Calculated properties

Hf-Ta-Pt compound HfTaPt<sub>4</sub> (space group Pmmm) | PBEsol (remark: without LO-TO splitting) | highest phonon wavenumber at q = 0 (without LO–TO splitting): 178 1/cm